* a-HfO2 with an OH site density of 6.7 sites/nm², reaction O-[C4H12NSi]* + MoCl5 → O-MoCl4* + [C4H12NSi]Cl at a full inhibitor layer of bis(dimethylamino)dimethylsilane (bound by SiMe2(NMe2)2 + H* → SiC4H12N* + C2H7N; 1.7 per nm²), less one molecule per cell,, supercell area of 1.19 nm²: r2SCAN+rVV10 (remark: one patch of a glass that a learned potential made) Si–Cl distance between the reacting atoms in the transition state 2.32 Å, Mo–O distance between the reacting atoms in the transition state 1.86 Å, Si–O distance between the reacting atoms in the transition state 1.90 Å, Mo–Cl distance between the reacting atoms in the transition state 2.53 Å